First-principles data

We ran hybrid DFT (HSE06) on wurtzite Zn0.67Mg0.33O with Ga on 4.17% of the cation sites and compensating vacancies on 2.08% of the cation sites (stress-free, one quasi-random Zn29Mg16Ga2O48 cell) (remark: not checked against measurements) and found that its static permittivity perpendicular to c (at fixed strain) is 7.10 and its static permittivity along c (at fixed strain) is 8.44.
When wurtzite GaN with Zn on 8.33% of the cation sites and Hf on 8.33% of the cation sites ((0001) film at +2% biaxial strain, one quasi-random Ga40Zn4Hf4N48 cell) is calculated with DFT (LDA) (remark: not checked against measurements), the static permittivity perpendicular to c (at fixed strain) is 10.97 and the static permittivity along c (at fixed strain) is 13.70.
When wurtzite-type AlN with beryllium substituted on 4.17% and titanium on 4.17% of the cation sites (stress-free, Al44Be2Ti2N48 SQS supercell, one configuration) is calculated with DFT (r2SCAN), the static permittivity perpendicular to c (at fixed strain) is 8.29 and the static permittivity along c (at fixed strain) is 10.01.
We ran DFT (LDA) on wurtzite-type Al0.67Sc0.33N with calcium substituted on 8.33% and titanium on 8.33% of the cation sites (stress-free, Al24Sc16Ti4Ca4N48 SQS supercell, one configuration) and found that its static permittivity perpendicular to c (at fixed strain) is 11.05 and its static permittivity along c (at fixed strain) is 19.00.